- interstitial N at the coincidence interface of tetragonal MoSi2(110) with β-Si3N4(0001), most stable interstitial site, one solute atom per 0.53 nm², matched at 3:1 surface cells, rotated by 29.9°, Si3N4 strained by 3.1% and 2.8%: r2SCAN (remark: not checked against measurements; an idealized interface, with no sites tried inside the Si3N4) interstitial segregation energy with respect to bulk MoSi₂ (negative if segregation is exothermic) -3.78 eV
- 4H-silicon carbide (P6₃mc, No. 186), V_C–P_Si pair, 4H polytype, charge 0, spin 1/2, on the quasi-cubic site of C and the quasi-cubic site of Si, about Cs symmetry, nucleus: P with 3 C at 1.85 to 1.86 Å, part of the defect, 3.13 Å from the atom with the most spin: PBEsol on HSE06 geometries (remark: the isotropic part lacks core polarization; in a test radical the isotropic part was over 25% off the all-electron value) isotropic ³¹P hyperfine coupling constant -14.9 MHz, anisotropic part of the ³¹P hyperfine tensor, (A∥ − a_iso)/2 -2.39 MHz
- gaseous MoFCl4⁻, triplet, anion of: tetrachlorofluoromolybdenum: ωB97X-D3(BJ) zero-point energy EZP 0.194 eV, ω_min (harmonic) 80 cm^-1, highest ν_harm 677 cm^-1
- wet-etch step in which aqueous HF₂⁻ breaks the Si-O bond of SiH₃-OSiH₃ (a cluster representing HSQ), 3 further explicit waters, etchant at 1 mol/L, associative path: ωB97M-V/C-PCM//B3LYP-D4 (remark: this method missed its lab check) Gibbs free energy of association of the separated reactants into the reactant complex at 25 °C 39.8 kJ/mol, first transition-state Gibbs energy referenced to infinitely separated reactants (silicon–fluorine bond formation and 2 hydrogen transfers, 25 °C) 64.3 kJ/mol, ΔG(INT) vs. separated reactants (adduct, 25 °C) 28.9 kJ/mol, ΔG(TS2, Si–O cleavage + 2 H transfers) vs. separated reactants at 25 °C 49.5 kJ/mol, product-complex free energy at 25 °C, referenced to the free reactants 10.2 kJ/mol